{"compound": "α-cristobalite SiO2(101) with 4.9 single silanols per nm²", "system": "Ga atom (in C2H6Ga; bonded to 2 C, and to 2 O of the surface) of the adsorbed product of the step O-H* + GaMe3 → O-GaMe2* + CH4, coverage 0.61 per nm²", "method": "PBEsol ΔSCF on r2SCAN+rVV10 geometries", "remark": "its lab check passed, but had no case like this; its calibration, in a metal, may not carry over; the product may have lower forms", "BE(Ga 2p3/2) relative to E_vac of the surface prior to adsorption (single-line experimental calibration) [eV]": 1122.81}
{"compound": "N on O's site in amorphous In-Ga-Zn oxide (In:Ga:Zn = 2:3:1)", "system": "at an O site originally bonded to Ga at 1.84 Å, Ga at 1.85 Å, In at 2.16 Å, Fermi level at the conduction band minimum, against ½N2 and ½O2", "method": "HISS", "remark": "a learned potential made the glass; not checked against measurements, and a related check on crystals missed; a single hole may be bound too weakly; one site in one model", "formation energy in charge state 0 [eV]": 4.68}
{"compound": "gas-phase reaction Zr(NMe2)3(StBu) → Zr(NMe2)3(SH) + Me2C=CH2", "method": "transition-state theory on ωB97M(2)//ωB97M-V", "remark": "not checked against measurements", "log10[k∞(200 °C)/s⁻¹]": -11.9, "log10[k∞(300 °C)/s⁻¹]": -7.4, "log10[k∞(400 °C)/s⁻¹]": -4.1}
{"compound": "As-doped 4H-SiC (P6₃mc, 1.56% of Si sites substituted, 7.6×10²⁰ cm⁻³)", "system": "periodic array of neutral dopants, site beside 4 C (quasi-cubic), at the undoped r2SCAN lattice, site symmetry 3m, no spin-orbit coupling", "method": "HSE06 on r2SCAN geometries", "remark": "this method missed its lab check; another form is close in energy, and other methods may prefer it", "computed band gap change of the undoped host at the same electron concentration in a jellium background [eV]": -0.026, "conductivity effective mass of the undoped host with an equal electron concentration in jellium [m_0]": 0.408, "bare plasma energy of the jellium-doped host at the same electron density [eV]": 1.60}
{"compound": "In-Ga-Zn oxide (amorphous, 4:2:3 metal atomic ratio)", "system": "O atom (bonded to 3 In and 1 Zn; 3.72 Å from the defect) at an O vacancy (charge +2; the missing O was bonded to 2 In, 1 Ga and 1 Zn; nearest metals In at 2.0 Å, Zn at 2.3 Å, Ga at 2.3 Å, In at 2.7 Å and In at 3.4 Å)", "method": "HSE06 on r2SCAN geometries", "remark": "such values missed their lab check; a learned potential made the glass; the structure isn't a minimum in HSE06; the sign means little, as η is near 1", "¹⁷O quadrupole coupling constant (C_Q) [MHz]": 1.85}
{"compound": "cleavage of the ReO2–F bond in gas-phase ReO2F", "method": "r2SCAN-D4//ωB97X-D3(BJ)", "remark": "not checked against measurements", "0 K bond dissociation energy [eV]": 6.07}
{"compound": "substitutional As on one Sc site 2.6 Å below the Sc-terminated ScSi(010) surface", "system": "axes c < a < b", "method": "rev-vdW-DF2", "remark": "this method missed its lab check on pure metals", "As-on-Sc defect formation energy E_f (chemical potentials: gas-phase AsH3 − 3/2 H2 for As, elemental solid for Sc) [eV]": 1.91, "segregation energy ΔE_seg referenced to a like site 4.8 Å beneath the surface (negative values favour this site) [eV]": -0.18}
{"compound": "dissociative electron capture by gaseous FeH2(CO)2 to give FeH(CO)2⁻ and atomic hydrogen", "method": "PBE0-D3(BJ)//ωB97X-D3(BJ)", "remark": "not checked against measurements", "thermochemical onset at 0 K [eV]": 0.75}